NbWMo2S8 (space group Cm), -2.4% uniaxial strain along [010]
functional: GFN1-xTB (tight binding)
remark: doubtful: the average over energy may be far from the value at the Fermi level itself, and can even change the other way
density of states within about 0.4 eV of the Fermi energy: 0.360 states/eV per atom

Fe2CoNi (space group Amm2)
functional: DFT-PBE
density of states within about 0.4 eV of the Fermi energy: 0.984 states/eV per atom
spin polarization near E_F: -54.09 %
largest local magnetic moment (spin contribution): 2.707 μB

MnFePt (space group No. 107)
functional: DFT-PBEsol
density of states within about 0.4 eV of the Fermi energy: 1.111 states/eV per atom
largest local magnetic moment (spin contribution): 3.027 μB

Ta2Si4C3Ge3 (space group No. 156)
functional: rev-vdW-DF2
density of states within about 0.4 eV of the Fermi energy: 0.337 states/eV per atom

Ta3W2Cr3N4 (space group No. 99), 6 GPa
functional: DFT-r2SCAN
density of states within about 0.4 eV of the Fermi energy: 0.338 states/eV per atom

Ge4Si5C5 (space group Cm), -1.2% uniaxial strain along [100]
functional: DFT-r2SCAN
density of states within about 0.4 eV of the Fermi energy: 0.091 states/eV per atom
strain energy: 1.370 meV atom⁻¹
σ_uniaxial (tensile > 0): -2.725 GPa

Au7Ag3Sn2Bi3 (space group No. 156), 3 GPa
functional: TPSS
density of states within about 0.4 eV of the Fermi energy: 0.345 states/eV per atom

NaCd13 (space group No. 226)
functional: DFT (LDA)
remark: doubtful
density of states within about 0.4 eV of the Fermi energy: 0.226 states/eV per atom

MgGePb2N4 (space group No. 42)
functional: DFT-r2SCAN
density of states within about 0.4 eV of the Fermi energy: 0.310 states/eV per atom

Al4HfTaC5 (space group No. 160)
functional: DFT-PBE
density of states within about 0.4 eV of the Fermi energy: 0.176 states/eV per atom

W3Mo5N8 (space group C2/m), +1% uniaxial strain along [001]
functional: DFT-r2SCAN
density of states within about 0.4 eV of the Fermi energy: 0.421 states/eV per atom
strain energy: 1.406 meV atom⁻¹
σ_uniaxial (tensile > 0): 4.379 GPa

TaNbS2Se2 (space group P3m1)
functional: DFT-PBE
remark: doubtful
density of states within about 0.4 eV of the Fermi energy: 0.667 states/eV per atom

PtPdSi2 (space group No. 11)
functional: DFT (LDA)
density of states within about 0.4 eV of the Fermi energy: 0.246 states/eV per atom

Rh3PtNi2Al6 (space group P4mm), -0.75% biaxial strain in the (001) plane
functional: DFT-PBEsol
density of states within about 0.4 eV of the Fermi energy: 0.381 states/eV per atom
strain energy: 0.416 meV atom⁻¹
mean in-plane stress σ_∥ (positive = tensile): -0.821 GPa

Fe2Pt3 (space group No. 166), FM
functional: r2SCAN+rVV10
density of states within about 0.4 eV of the Fermi energy: 0.740 states/eV per atom
spin polarization near E_F: -26.17 %
largest local magnetic moment (spin contribution): 2.916 μB

HfZr3Ti2N6 (space group No. 38), biaxially strained by +3% in the (001) plane, cell otherwise fixed
functional: DFT-PBE
density of states within about 0.4 eV of the Fermi energy: 0.412 states/eV per atom
strain energy: 36.75 meV atom⁻¹
mean in-plane stress σ_∥ (positive = tensile): 16.22 GPa

Sr2Hg2CTe (space group P-6), at 0.5 GPa
functional: DFT-PBE
density of states within about 0.4 eV of the Fermi energy: 0.289 states/eV per atom

La5Ge3 (space group No. 193)
functional: DFT-PBE
density of states within about 0.4 eV of the Fermi energy: 1.025 states/eV per atom

W2GeSi3 (space group No. 6)
functional: DFT (LDA)
density of states within about 0.4 eV of the Fermi energy: 0.161 states/eV per atom

Mg10TlIn (space group No. 5)
functional: DFT-PBEsol
density of states within about 0.4 eV of the Fermi energy: 0.387 states/eV per atom

Ti8Al4CN3 (space group No. 164), biaxially strained by +1.5% in the (10-10) plane, cell otherwise fixed
functional: DFT-PBE
density of states within about 0.4 eV of the Fermi energy: 0.468 states/eV per atom
strain energy: 6.666 meV atom⁻¹
mean in-plane stress σ_∥ (positive = tensile): 5.209 GPa

RbAgF3 (space group No. 221), relaxed from Pm-3m
functional: DFT (LDA)
density of states within about 0.4 eV of the Fermi energy: 0.254 states/eV per atom
Hill shear modulus: 21.98 GPa
E_Hill: 60.52 GPa
C11: 131.6 GPa
C12: 57.06 GPa
C44: 15.20 GPa

Pt5Ni3Ge2Si6 (space group No. 6), +2.4% strain applied along the [100] axis
functional: DFT-r2SCAN
density of states within about 0.4 eV of the Fermi energy: 0.250 states/eV per atom
strain energy: 3.938 meV atom⁻¹
σ_uniaxial (tensile > 0): 3.616 GPa

Ta2Mo2S7Se (space group No. 156)
functional: DFT-PBE
density of states within about 0.4 eV of the Fermi energy: 0.324 states/eV per atom